PBEsol ΔSCF on r2SCAN+rVV10 geometries predicts that a C atom (in a molecule with no bond to the surface; bonded to 2 H, C and Ru; one of 2 alike) of intact adsorbed (2,4-dimethylpentadienyl)(ethylcyclopentadienyl)ruthenium on amorphous SiO2 surface with OH at an areal density of 4.1 nm⁻² (surface coverage 0.69 nm⁻²) (remark: not checked against measurements; one small patch, and a learned potential made the glass; the surface is metastable, as it has a lower form) has a core-level C 1s binding-energy shift (relative to C bonded to 2 H, C and Ru in gaseous Ru(EtCp)(dmpd)) of 0.16 eV.
r2SCAN ΔSCF on r2SCAN+rVV10 geometries predicts that a C atom (in C6H17HfN2O; bonded to 3 H and N; one of 2 alike) of the adsorbed product of the step O-Hf(NEtMe)3* + H2O → O-Hf(NEtMe)2(OH)* + HNEtMe (earlier: Hf(NEtMe)4 binds at O-H and loses NEtMe as HNEtMe) on hydroxyl-covered (0001) face of alpha-Al2O3 bearing 15.3 bridged OH groups per square nanometre (surface coverage 0.73 nm⁻²) (remark: not checked against measurements; the product may have lower forms) has a C 1s core-electron binding energy (CEBE) relative to that of C with 3 H and one N as bonded neighbors in the free TEMAH molecule of -1.25 eV, a C 1s core-level shift in the initial-state approximation, referenced to C bonded to 3 H and one N in the free Hf(NEtMe)4 molecule of -0.57 eV and a screening part of the C 1s CLS (ref. C bonded to 3 H and N in TEMAH gas) of -0.68 eV.
r2SCAN ΔSCF on r2SCAN+rVV10 geometries gives a C atom (in C2H4O; bonded to 3 H and C) of reacted MeCHO (inserted into a surface Si-Si bond) on (2×1)-reconstructed Si(100) surface with one Si–OH and one Si–H per dimer, all Si–OH on the same side of the row (surface coverage 0.85 nm⁻²) (remark: not checked against measurements; other products may be lower) a core-level C 1s binding-energy shift (relative to C bonded to 3 H and C in gaseous MeCHO) of -2.12 eV, an initial-state part of the C 1s shift (relative to C bonded to 3 H and C in gaseous MeCHO) of -0.30 eV and a final-state (screening) part of the C 1s shift (relative to C bonded to 3 H and C in gaseous MeCHO) of -1.82 eV.
HSE06 ΔSCF on r2SCAN+rVV10 geometries gives a C atom (bonded to 3 H and C; one of 2 alike) of intact adsorbed acetylacetone (enol) on amorphous HfO2 surface with OH at an areal density of 6.7 nm⁻² (surface coverage 0.84 nm⁻²) (remark: not checked against measurements; one small patch, and a learned potential made the glass) a ΔEB(C 1s) relative to C bound to 3 H and C (non-H neighbor at 1.50 Å) in the free Hacac molecule of -0.91 eV.
PBEsol ΔSCF on r2SCAN+rVV10 geometries gives a C atom (bonded to 2 H, and to 3 Ru of the surface) of intact adsorbed CH2 on bare Ru(0001) (coverage 0.99 per nm²) (remark: not checked against measurements) a C 1s BE shift from C with 4 bonded H neighbors in CH4 vapor (WF of the adsorbate-free surface added) of -1.95 eV.